Task: estimate the PBEsol result for FeCoTi2 (space group Fm-3m).
Answer: density 6.980 g/cm³, mean distance to the nearest neighbour 2.534 Å, lattice constant a 5.851 Å, mean distance from Fe to its 8 nearest neighbours 2.534 Å and mean distance from Co to its 8 nearest neighbours 2.534 Å